First-principles data

gas-phase reaction CH3CH2CH2N(CH3)CH3 → HN(CH3)2 + CH3CHCH2 by RPBE//PBE0-D3(BJ) (remark: the same calculation in ωB97M-V missed its lab check on main-group barriers) → activation enthalpy of an individual reaction step at 298 K 255.4 kJ/mol
(110)Si/SiO$_2$ structure (model no. 2), Si atom (bonded to 2 O at 1.64 Å and 2 Si at 2.34 Å; 1.5 Å into the Si from the interface) in a stack by HSE06 ΔSCF (remark: atoms' shifts narrowly missed their lab check; one small model of the interface; the frozen core made Si's shifts 12% too large in test molecules) → Si 2p core-level shift with respect to the mean binding energy in the silicon interior 1.70 eV
4H-SiC (P63mc) with Sb on 2.78% of the Si sites (1.3×10²¹ cm⁻³), periodic array of neutral dopants, site beside 4 C (quasi-cubic), at the undoped r2SCAN lattice, site symmetry 3m, no spin-orbit coupling by r2SCAN (remark: the same calculation in HSE06 missed its lab check; another form is close in energy, and other methods may prefer it) → calculated ΔE$_g$ on doping (host-like band edges) -0.055 eV
gas-phase dissociative electron attachment e⁻ + SiH(OMe) → Si(OMe) + H⁻ by ωB97M-V//ωB97X-D3(BJ) (remark: not checked against measurements) → thermochemical threshold E$_{th}$(0 K) 2.46 eV
hydroxylated α-Al$_2$O$_3$(0001) surface with 15.3 bridging OH groups per nm², C atom (in C4H12NSi; bonded to 2 H, N and C; one of 2 alike) of the adsorbed product of the step O-H* + SiH2(NEt2)2 → O-SiH2(NEt2)* + HNEt2, adsorbed at a surface density of 0.73 × 10¹⁴ per cm² by r²SCAN ΔSCF on r²SCAN+rVV10 geometries (remark: its lab check passed, but had no case like this; the product may have lower forms) → C 1s XPS binding energy referred to the vacuum level of the surface before adsorption and calibrated to a single measured peak 290.14 eV
monoclinic (P21/c) HfO2 with Si on 6.25% of the cation sites, clamped to the polar phase's (001) plane at +3% biaxial strain, in its own lowest orientation, one quasi-random Hf30Si2O64 cell by r²SCAN+rVV10 → effective coordination of Si atoms 4.4, mean Si bond length 1.723 Å, effective coordination of Hf atoms 6.4, mean Hf bond length 2.121 Å, effective coordination of O atoms 3.0, mean O bond length 2.077 Å
EtOH adsorbed on fluorinated bixbyite Y2O3(111), with 3.1 bridging F per nm², molecular adsorption, coverage 0.52 nm⁻² by rev-vdW-DF2//r²SCAN+rVV10 (remark: not checked against measurements) → adsorption energy, defined as E(adsorbate/surface) − E(surface) − E(free adsorbate) -1.17 eV
3C-silicon carbide in F$\bar{4}$3m, Mn on the Si site, most stable geometry for each charge state by DD-r²SCAN (remark: not checked against measurements) → lowest principal value of the force dipole tensor at defect charge q = -1, Fermi level at the top of the valence band (positive when it dilates the crystal) 2.7 eV, P$_2$ (principal elastic dipole components ordered P$_1$ ≤ P$_2$ ≤ P$_3$, positive = expansive), q = -1, E$_F$ = E$_{VBM}$ 10.0 eV, largest eigenvalue of the defect force-dipole tensor at charge -1, with the Fermi level at the valence band edge (positive when the defect expands the lattice) 10.0 eV
Si(100)-(2×1), with one H on each dimer atom, N atom (in C6H18N3Sn; bonded to 2 C and Sn; one of 3 alike) of reacted Sn(NMe2)4 (split into C6H18N3Sn (on Si) and C2H6N (on Si)), coverage 0.85 per nm² by r²SCAN on r²SCAN+rVV10 geometries (remark: other products may be lower) → initial-state Bader charge of N (no core hole) -1.20 e, Bader charge of N with the core hole (hole charge included) -1.17 e, adsorbate Bader electron gain in the core-hole state (overstates charge transfer) 0.33, initial-state ΔBE(N 1s) range across like atoms (max − min) 0.33 eV
monoclinic As2Se3 in P21/c, interstitial Na by DD-RSH-CAM → Na–Se nearest-neighbour bond length for charge +1 2.80 Å
amorphous InGaZnO$_4$ generated with a cooling rate of 270 K/ps, O atom (bonded to 1 In, 2 Ga and 1 Zn at 1.89 to 2.27 Å), defect-free, melt-quenched sample 6 by r2SCAN (remark: such values missed their lab check; a learned potential made the glass) → nuclear quadrupole coupling constant C_Q of ¹⁷O 1.79 MHz, asymmetry η$_Q$ of the quadrupole coupling tensor 0.69
m-hafnia, Mo interstitial defect, charge +1, spin 1/2, about C1 symmetry, nucleus: O with 3 Hf at 2.03 to 2.12 Å, 2.93 Å from the atom with the most spin by HSE06 → isotropic ¹⁷O hyperfine constant A$_{iso}$ -17.7 MHz, ¹⁷O dipolar hyperfine coupling T (A∥ = a$_{iso}$ + 2T) -3.59 MHz, quadrupolar coupling constant χ of oxygen-17 0.95 MHz, asymmetry of the EFG tensor 0.79, ∫(ρ↑ − ρ↓) dV over the atom's Voronoi cell 0.031 electrons, atomic s spin population ρ$_s$ (PAW sphere) 0.002 electrons